Compound	Case	Method	Remark	Initial-state O 1s core-level shift (CLS) from the mean O binding energy in the defect-free film [eV]	Initial-state chemical shift of the O 1s XPS binding energy from the same atom's defect-free value [eV]
amorphous InGaZnO4 of low density (5.53 g/cm³)	O atom (bonded to 1 Ga and 2 Zn; 1.88 Å from the defect) at an O vacancy holding two H (charge +2; as one H on metal and a hydroxyl; the missing O was bonded to 4 In; nearest metals In at 2.3 Å, In at 2.3 Å, In at 2.3 Å, In at 2.6 Å and Ga at 3.6 Å)	r2SCAN	not checked against measurements; a learned potential made the glass; without the cell's charged background, about 0.2 eV higher per unit of positive charge; with the core hole its sign may differ	-0.07	0.56